Calculations on a recoiling Al atom in AlAs (F-43m) (bonded to 4 As, 144-atom cell at 0 K, kicked about 3° off [111], 3° from pointing at a bonded neighbour, on a line that passes 0.1 Å from the As atom 2.5 Å ahead) with r²SCAN molecular dynamics yield a peak kinetic energy of the most energetic secondary recoil for a primary recoil of 6.91 eV of 3.7 eV, a peak kinetic energy of the most energetic secondary recoil for a primary recoil of 8.29 eV of 4.5 eV, a peak kinetic energy of the most energetic secondary recoil for a primary recoil of 9.95 eV of 5.6 eV, a peak kinetic energy of the most energetic secondary recoil for a primary recoil of 11.9 eV of 6.9 eV, a peak kinetic energy of the most energetic secondary recoil for a primary recoil of 14.3 eV of 8.5 eV and a peak kinetic energy of the most energetic secondary recoil for a primary recoil of 17.2 eV of 10.4 eV.